First-principles data

gallium(III) nitride, Al_{Ga}–F_{N} complex, q = +1, S = 1/2, approximate Cs symmetry | hybrid DFT (HSE06) (remark: this charge is never the stable one) | total spin population on the Al atoms: 0.01 electrons | total spin population on the F atoms: 0.13 electrons | total spin population on the Ga atoms: 0.52 electrons | total spin population on the N atoms: 0.34 electrons
sapphire (aluminium oxide), F_{O}–Hf_{Al} complex, in the q = -2 charge state | DFT (r2SCAN) | Bader effective charge of an individual O atom at a distance of 3.4 Å from the defect center: -1.64 e | Bader effective charge of an individual O atom at a distance of 3.5 Å from the defect center: -1.67 e
a shorted capacitor of polar (Pca21) Hf0.5Zr0.5O2 (001) between RuAl(110) electrodes, 8 cation planes thick, ordered alloy, CsCl-type RuAl strained to fit the film, abrupt single-domain model, polarization counted from cubic fluorite, with 1/2 O removed and 1/2 N added for each outermost cation at its top interface | PBEsol on r2SCAN+rVV10 geometries (remark: not checked against measurements) | up-minus-down polarization difference in n-type SBH, averaged over both electrodes: -0.01 eV | energy per unit area for upward polarization relative to downward: -0.03 J m-2
hfac* + N2H4* → Hhfac* + NH2NH* on Rh(100), Hhfac: hexafluoroacetylacetone (enol), hfac: hexafluoroacetylacetonate | optB88-vdW//rev-vdW-DF2 (remark: the same calculation in rev-vdW-DF2 missed its lab check; a lower minimum lies just before the saddle) | activation barrier with respect to the separately adsorbed reactants: 0.12 eV
SiH(CH3)3 adsorbed on Mo(110) already carrying 7.1 CH3 adsorbates per square nanometre, lateral cell area: 1.12 nm² | r2SCAN+rVV10//rev-vdW-DF2 (remark: the same calculation in rev-vdW-DF2 missed its lab check on clean surfaces) | ΔE_ads (negative for stable adsorption): -0.39 eV
Ru(0001) with 0.25 ML of O in hcp hollows, (2×2), band of the symmetric C-H stretch of CH3 bonded to N (6 modes per cell) at the reacting site after the step Ti(NMe2)4 → Ti(NMe2)3* + NMe2*, A_cell = 1.0 nm² | rev-vdW-DF2 (remark: such values missed their lab check in r2SCAN+rVV10; the product may have lower forms) | harmonic freq. (intensity-weighted avg.): 2849 cm^-1
rhenium (P63/mmc), free-standing [0001] nanowire (d = 0.74 nm), 13 atoms/cell, 300 K, I ∥ wire axis | DFT (r2SCAN) (remark: not checked against measurements; magnetic here, unlike the bulk, perhaps spuriously) | ballistic conductance for a Fermi level shift of -0.2 eV: 2.87 G₀ | ballistic conductance for a Fermi level shift of -0.1 eV: 4.12 G₀ | ballistic conductance for a Fermi level shift of +0.1 eV: 3.58 G₀ | ballistic conductance for a Fermi level shift of +0.2 eV: 5.22 G₀
a 3-atom Ru cluster on α-cristobalite SiO2(101) with 4.9 NH2 per nm² | r2SCAN+rVV10 (remark: the surface is metastable, as it has a lower form; this method missed its lab check; reactions weren't searched for, so a lower one may exist) | ΔE (surface-bond-breaking vs lowest-energy intact configuration): -1.13 eV